Calculated properties

r²SCAN gives ZrTi2PdSi4 (Pm) a volume per atom of 15.6 Å3/atom.
HSE06 predicts that NaClF (I4/mmm, tetragonal) has a theoretical min. direct gap of 3.857 eV and an orientationally averaged effective hole mass (harmonic average) of 1.716 mₑ.
HSE06+D3 gives CIAs (Pmmn) an average electron effective mass of 0.75 mₑ.
LDA gives MnCdS₂ (Cm, monoclinic) (remark: doubtful) an orientationally averaged effective hole mass (harmonic average) of 0.881 mₑ.
SOGGA11-X predicts that C₁₀H₅F₅Fe (P2₁/m, monoclinic) has a theoretical min. direct gap of 7.074 eV.
TASK predicts that Sn9Si7 (P3m1) (+1.5% biaxial strain in the (0001) plane, other dimensions held) has a density of states N(E) averaged over approximately EF ± 0.4 eV of 0.092 states/eV per atom.
r²SCAN predicts that Rh₂BaB₂ (I4/mmm, tetragonal) has a density of states N(E) averaged over approximately EF ± 0.2 eV of 0.233 states/eV per atom.
PBEsol gives Hf2TiMo3C2 (P3m1) a mass density of 10.19 g/cm^3, a mean nearest-neighbour distance of 2.335 Å, a unit-cell parameter a of 3.038 Å, a cell length c of 14.61 Å and a ⟨dNN⟩ (Mo site, 3-fold coordination) of 2.106 Å.